At the a test of r²SCAN+U's magnetic order (no splitting calculated) level, MnZnF4 [#14] shows a mean altermagnetic spin-splitting energy calculated with the HSE06 hybrid functional of 0.000 eV.
At the a test of r²SCAN+rVV10's magnetic order (no splitting calculated) level, Mn2CsF6 [#92] shows a mean altermagnetic spin-splitting energy calculated with the HSE06 hybrid functional of 0.000 eV.
According to a study of an altermagnet's splitting in HSE06 (with r²SCAN+U's k-mesh correction), Fe6O(PO4)4(OH)2·H2O [C2] (remark: from a coarse k-mesh) has a mean altermagnetic spin-splitting energy calculated with the HSE06 hybrid functional of 0.235 eV.
At the a test of r²SCAN+U's magnetic order (no splitting calculated) level, dilithium iron tetrachloride [#74] shows a mean altermagnetic spin-splitting energy calculated with the HSE06 hybrid functional of 0.000 eV.
According to a test of r²SCAN+U's magnetic order (no splitting calculated), Rb2CrCl2F4 [I4/mmm] has a mean altermagnetic spin-splitting energy calculated with the HSE06 hybrid functional of 0.000 eV.
According to a study of an altermagnet's splitting in HSE06 (with r²SCAN+U's k-mesh correction), vanadium(IV) fluoride [#14] has a mean altermagnetic spin-splitting energy calculated with the HSE06 hybrid functional of 0.013 eV.
According to a study of an altermagnet's splitting in HSE06 (with r²SCAN+U's k-mesh correction), CoPd2F6 [P42/mnm] has a mean altermagnetic spin-splitting energy calculated with the HSE06 hybrid functional of 0.043 eV.
At the a test of r²SCAN's magnetic order (no splitting calculated) level, CoLi2F6 [#136] shows a mean altermagnetic spin-splitting energy calculated with the HSE06 hybrid functional of 0.000 eV.
At the a test of r²SCAN+rVV10's magnetic order (no splitting calculated) level, MnLaCsSe3 [#63] shows a mean altermagnetic spin-splitting energy calculated with the HSE06 hybrid functional of 0.000 eV.
According to a study of an altermagnet's splitting in HSE06 (with r²SCAN's k-mesh correction), CuRhO5P [#15] (remark: from a coarse k-mesh) has a mean altermagnetic spin-splitting energy calculated with the HSE06 hybrid functional of 0.036 eV.
According to a test of r²SCAN's magnetic order (no splitting calculated), RuBaO4 [#4] has a mean altermagnetic spin-splitting energy calculated with the HSE06 hybrid functional of 0.000 eV.
At the a study of an altermagnet's splitting in HSE06 (with r²SCAN's k-mesh correction) level, ferric antimonate [#113] (remark: from a coarse k-mesh) shows a mean altermagnetic spin-splitting energy calculated with the HSE06 hybrid functional of 0.140 eV.
According to a study of an altermagnet's splitting in HSE06 (with r²SCAN+U's k-mesh correction), MnFe4F15 [C2] (remark: from a coarse k-mesh) has a mean altermagnetic spin-splitting energy calculated with the HSE06 hybrid functional of 0.106 eV.
At the a study of an altermagnet's splitting in HSE06 (with r²SCAN+U's k-mesh correction) level, NiCl2 [Pnnm] (remark: from a coarse k-mesh) shows a mean altermagnetic spin-splitting energy calculated with the HSE06 hybrid functional of 0.057 eV.
According to a study of an altermagnet's splitting in HSE06 (with r²SCAN's k-mesh correction), CuFeO5As [#15] (remark: from a coarse k-mesh) has a mean altermagnetic spin-splitting energy calculated with the HSE06 hybrid functional of 0.091 eV.
According to a study of an altermagnet's splitting in HSE06 (with r²SCAN+U's k-mesh correction), TiRuO4 [Pbcn] (remark: from a coarse k-mesh) has a mean altermagnetic spin-splitting energy calculated with the HSE06 hybrid functional of 0.086 eV.